Computed values

| crystal | space group | system | method | remark | result |
|---|---|---|---|---|---|
| gallium niobate | C2/m | Nb antisite on the Ga site | DD-RSH-CAM | - | (-1/-2) charge transition level below the CBM 0.83 eV |
| lutetium tungsten oxide Lu₆WO₁₂ | R-3 | Cl substitutional on O, at (0.03, 0.18, 0.89), Wyckoff 18f | r2SCAN with HSE06 band edges | further charges may be stable | (+1/0) charge transition level below the CBM 0.69 eV |
| calcium metavanadate | C2/m | vanadium antisite on the Ca site | r2SCAN with HSE06 band edges | - | (0/-1) charge transition level below the CBM 0.67 eV |
| SbO2F | Cc | O vacancy, site 4a at 0.07 0.08 0.75 | DD-RSH-CAM | - | (0/-1) charge transition level below the CBM 0.08 eV |
| orthorhombic zirconium tungstate phosphate | - | Zr self-interstitial | r2SCAN with HSE06 band edges | further charges may be stable | (+3/+2) charge transition level below the CBM 1.19 eV |
| rutile MgF2 | P42/mnm | Zn on Mg's site | r2SCAN with HSE06 band edges | - | (0/-2) charge transition level below the CBM 0.23 eV |
| lanthanum vanadate | P2₁/c | vanadium antisite on the La site | DD-RSH-CAM | - | (-1/-2) charge transition level below the CBM 1.50 eV |
| Cd₅OS₄ | I-4m2 | vacancy on the O sublattice | r2SCAN with HSE06 band edges | further charges may be stable | (+2/0) charge transition level below the CBM 0.26 eV |
| ferroelectric LiNbO3 | R3c | F on O's site | r2SCAN with HSE06 band edges | further charges may be stable | (+1/0) charge transition level below the CBM 0.65 eV |
| calcium titanium oxide CaTi₂O₅ | Pbam | Ti antisite on the Ca site | r2SCAN with HSE06 band edges | further charges may be stable | (+2/+1) charge transition level below the CBM 0.74 eV |
| Bi₁₂GeO₂₀ | I23 | vanadium substitutional on Ge | r2SCAN with HSE06 band edges | further charges may be stable | (+1/0) charge transition level below the CBM 0.49 eV |
| BiBO3 | P21/c | Eu on Bi's site | r2SCAN with HSE06 band edges | - | (-1/-2) charge transition level below the CBM 0.42 eV |